DFT-HSE06 run on trigonal SrVZnF₆ (11-20) surface in P312, no. 149, 5.4 Å film finished: specific surface energy = 0.5 J m-2
PBEsol+D3 run on tetragonal ZnCdSn₂Sb₄ in I-4, no. 82 (remark: doubtful: it includes the strain energy of another functional's geometry) finished: energy relative to the composition-weighted average of ZnSnSb₂ and CdSnSb₂ in their I-42d forms = 3.044 meV atom⁻¹
PET-OMat-S+D3(BJ) (machine-learned potential) run on WMo2S4Te2 in Cm, sheet, 1 layer finished: cleavage energy = 0.6 J m-2
r2SCAN+SOC run on Pd3Ni5Ge4 in Pm, Pt substituting for Pd (site 1 of 3), 1 in 6 finished: density of states within about 0.4 eV of the Fermi energy = 0.478 states/eV per atom
r2SCAN+D3(BJ)+SOC run on cubic YbAl₃ in Pm-3m, no. 221 finished: density of states within about 0.2 eV of the Fermi energy = 1.931 states/eV per atom, Fermi-surface average of v_F = 1.208 10⁵ m/s
DFT-r2SCAN run on monoclinic Sr₆S₅Se in C2/m, no. 12 finished: unit-cell parameter a = 7.449 angstrom, cell length b = 12.90 angstrom, lattice parameter c = 7.448 angstrom
DFT-r2SCAN run on hexagonal CsVCl₃ (11-20) surface in P6₃/mmc, no. 194, 14.4 Å film (remark: not the ground state) finished: EA = 2.5 eV
DFT-PBEsol run on LuFe₄Ge₂, (100)-oriented slab, about 10 Å thick, with Si for the outermost Ge finished: total magnetic moment per atom = 0.6 μB/atom
DFT-PBEsol run on rhombohedral PbSnSSe (10-10) surface in R-3m, no. 166, 4.8 Å film (remark: doubtful: a label or description may not fit the structure that was computed) finished: specific surface energy = 0.3 J m-2
optB86b-vdW run on orthorhombic Ni₅Al₃ in Cmmm, no. 65, Zn(Ni) center (next to 4 Al and 8 Ni), 1 in 20 (remark: doubtful: it includes the strain energy of another functional's geometry) finished: substitution energy E_sub = 0.4 eV
DFT-HSE06 run on tetragonal Ca₄Mg (100) surface in I4/m, no. 87, 9.6 Å film finished: density of states within about 0.2 eV of the Fermi energy = 0.938 states/eV per atom
DFT-r2SCAN run on SnAu, (110)-oriented slab, about 15 Å thick finished: density of states within about 0.2 eV of the Fermi energy = 0.427 states/eV per atom
HSE12s run on tetragonal Co₂CuAl₃ (101) surface in P4/mmm, no. 123, 5.4 Å film (remark: doubtful: the cells may be in different spin or electronic states, so their differences needn't come from the stated change) finished: total magnetic moment per atom = 0.6 μB/atom
DFT-PBEsol run on RhCu4Al5, (110) film, about 9 Å thick ({310} on the underlying cubic axes), with Co for the outermost Cu finished: average nearest-neighbor distance ⟨d_NN⟩ = 2.479 angstrom, vertical distance between the top and bottom atoms = 8.253 angstrom, minimum distance d_min from a substitution site to any atom in the rest of the slab = 2.347 angstrom
DFT-r2SCAN run on orthorhombic MgAu₇Al₂ in Fmmm, no. 69, Li(Au) center (11-fold site), 1 in 21 finished: density of states within about 0.4 eV of the Fermi energy = 0.282 states/eV per atom
optB88-vdW run on Ti2MnPt2PdAl2 in P-4m2, neutral Pt-on-Pd antisite, 32-atom cell finished: density of states within about 0.4 eV of the Fermi energy = 0.547 states/eV per atom
HSEsol run on tetragonal FePt₄Ni₃ (100) surface in I4/mmm, no. 139, 3.8 Å film finished: computed E_g = 0.0 eV
DFT-HSE06 run on tetragonal MnPd₁₄Ga in P4/mmm, no. 123 finished: density of states within about 0.4 eV of the Fermi energy = 0.502 states/eV per atom, spin polarization near the Fermi level = -44.12 %, maximum spin magnetic moment on a single atom = 4.441 μ_B
DFT-HSE06 run on trigonal ScTlGeBr₆ (11-20) surface in P312, no. 149, 14.0 Å film finished: computed E_g = 3.8 eV
DFT-r2SCAN run on rhombohedral Sr₃GeN₃ in R-3, no. 148, Sn(Ge) center, 1 in 6 finished: unit-cell parameter a = 9.719 angstrom, lattice parameter c = 9.885 angstrom, ⟨d⟩ from the doped site to its 3 NNs = 2.112 angstrom, relative variation of the volume per atom = 1.750 %
DFT-PBEsol run on Tl2PbHfS4 in C2/c, neutral S interstitial, 32-atom cell, from the pure elements finished: formation enthalpy = 1.2 eV
DFT-r2SCAN run on CaAgAl6 in P4/mmm, neutral Al vacancy (4-fold site), 32-atom cell finished: density of states within about 0.4 eV of the Fermi energy = 0.263 states/eV per atom
DFT-r2SCAN run on NaAgF4 in I4/mcm, neutral O interstitial, 24-atom cell, from the pure elements finished: formation enthalpy = 2.2 eV
DFT-HSE06 run on tetragonal AuAg₂In (100) surface in I-4m2, no. 119, 6.3 Å film finished: work function = 4.2 eV
DFT-HSE06 run on Ba2Sr4TiO8 in I4/mmm finished: D_calc = 4.938 g/cm3, average nearest-neighbor distance ⟨d_NN⟩ = 2.315 angstrom, unit-cell parameter a = 7.223 angstrom, lattice parameter c = 10.33 angstrom, average distance from Sr to its 6 nearest neighbors = 2.597 angstrom, average distance from Ba to its 6 nearest neighbors = 2.602 angstrom
DFT-r2SCAN run on tetragonal MgZr₂Pt (110) surface in P4mm, no. 99, 9.4 Å film finished: computed E_g = 0.0 eV
SCAN+rVV10 run on monoclinic WCl₄ in C2/m, no. 12 finished: formation energy per atom = -1.0 eV atom⁻¹ [measured: formation enthalpy = -443 kJ/mol, or -0.918 eV/atom (298 K)]
GAM run on rhombohedral CsLaTe₂ (11-20) surface in R-3m, no. 166, 11.7 Å film (remark: doubtful: it includes the strain energy of another functional's geometry) finished: specific surface energy = 0.3 J m-2
vdW-DF-cx run on hexagonal CaVB₄ (11-20) surface in P6/mmm, no. 191, 9.1 Å film (remark: doubtful: it includes the strain energy of another functional's geometry) finished: specific surface energy = 2.4 J m-2
r2SCAN+rVV10 run on trigonal SnZnSSe in P3m1, no. 156, 2D slab, 3 layers finished: hole eff. mass (directional harmonic avg.) = 2.250 m₀
MS0 run on Mg2InBi in P4/mmm, Sn substituting for Bi, 1 in 8 (remark: doubtful: it includes the strain energy of another functional's geometry) finished: substitution energy E_sub = 0.0 eV
HSEsol run on SnHgS2 in P-1, (010) surface, 10.4 Å film (remark: doubtful: it includes the strain energy of another functional's geometry) finished: specific surface energy = 0.5 J m-2